HfCrCN (P3m1)
functional: PW91
density of states within about 0.2 eV of the Fermi energy: 0.410 states/eV per atom
average electron speed at the Fermi level: 3.068 10⁵ m/s

Mn3GaN (Pm-3m)
functional: revPBE
density of states within about 0.2 eV of the Fermi energy: 0.779 states/eV per atom
spin polarization ratio near the Fermi energy: -26.38 %
max. atomic spin moment ms: 1.213 μB
lab value: ordered moment 2.34 μB (cubic, for Mn, 4.2 K)

Ta₂MoVC₄ (C2/m, no. 12), biaxially strained by +2% in the (001) plane, cell otherwise fixed
functional: DFT (r2SCAN)
density of states within about 0.2 eV of the Fermi energy: 0.394 states/eV per atom
ΔE vs. the undeformed cell: 19.45 meV/atom
mean in-plane stress (negative in compression): 14.24 GPa

HgPSe₂ (R-3m, no. 166), under 1.5 GPa
functional: DFT-PBE
density of states within about 0.2 eV of the Fermi energy: 0.483 states/eV per atom
average electron speed at the Fermi level: 6.924 10⁵ m/s

Ge₂Si (Fm-3m, no. 225)
functional: DFT-PBEsol
density of states within about 0.2 eV of the Fermi energy: 0.519 states/eV per atom
average electron speed at the Fermi level: 11.19 10⁵ m/s

rock-salt hafnium nitride (Fm-3m, no. 225), under 2 GPa
functional: DFT-PBEsol
density of states within about 0.2 eV of the Fermi energy: 0.297 states/eV per atom
average electron speed at the Fermi level: 11.08 10⁵ m/s

Pt2NiGe2 (Amm2), -0.5% uniaxial strain along [100]
functional: DFT-PBE
density of states within about 0.2 eV of the Fermi energy: 0.433 states/eV per atom
ΔE vs. the undeformed cell: 0.095 meV/atom
stress along the uniaxial loading direction (positive for tension): -0.558 GPa

WNb (Imma, no. 74)
functional: DFT (r2SCAN)
density of states within about 0.2 eV of the Fermi energy: 0.598 states/eV per atom
average electron speed at the Fermi level: 6.781 10⁵ m/s

Ru2HgSi (P4/mmm), -1.2% uniaxial strain along [110]
functional: DFT-PBE
density of states within about 0.2 eV of the Fermi energy: 1.070 states/eV per atom
average electron speed at the Fermi level: 3.160 10⁵ m/s

MnFeCoAl (F-43m, no. 216)
functional: RPBE
density of states within about 0.2 eV of the Fermi energy: 1.007 states/eV per atom
average electron speed at the Fermi level: 0.961 10⁵ m/s
spin polarization ratio near the Fermi energy: 96.39 %
max. atomic spin moment ms: 2.514 μB

Cu₂NiSn (F-43m, no. 216)
functional: DFT-PBE
density of states within about 0.2 eV of the Fermi energy: 0.389 states/eV per atom
average electron speed at the Fermi level: 8.424 10⁵ m/s
elastic stiffness c11: 129.5 GPa
elastic stiffness c12: 129.8 GPa
elastic stiffness c44: 69.54 GPa

tantalum hemicarbide (R-3m, no. 166)
functional: DFT (LDA)
density of states within about 0.2 eV of the Fermi energy: 0.616 states/eV per atom
average electron speed at the Fermi level: 3.886 10⁵ m/s

YPt₂InP (P4/nmm, no. 129), under 15 GPa
functional: LDA+SOC
density of states within about 0.2 eV of the Fermi energy: 0.491 states/eV per atom

KNbF₃ (Pm-3m, no. 221), under 12 GPa
functional: DFT (r2SCAN)
density of states within about 0.2 eV of the Fermi energy: 0.983 states/eV per atom

indium suboxide (Pn-3m, no. 224)
functional: DFT (LDA)
density of states within about 0.2 eV of the Fermi energy: 0.499 states/eV per atom

Ti₃Pd₃GeSi₂ (P-62m, no. 189)
functional: DFT-PBE
density of states within about 0.2 eV of the Fermi energy: 0.543 states/eV per atom